Compound; Space group; Functional; Result
In2Sn2O5; P2/c, no. 13; r2SCAN+rVV10; volume 16 Å³/atom
NbMn4Ga2C3; R-3m; r²SCAN; net magnetic moment 0.1 μB/atom
SrTaCu2As3; P-4m2, no. 115; r²SCAN; formation energy -0.4 eV/atom
In3Al2N5; Pna21; r²SCAN; volume 14 Å³/atom
AlGe2N3; Pca21, no. 29; r²SCAN; "density 4.65 g/cm³; energy above competing phases 91 meV/atom; cohesive energy 4.83 eV/atom"
LaNiAl3; I4mm, no. 107; r²SCAN; theoretical band gap 0.0 eV
FeAlGe2; P4/nmm, no. 129; r²SCAN; formation energy 0.1 eV/atom
Hf2GaSb3; P-4m2, no. 115; r²SCAN; volume 22 Å³/atom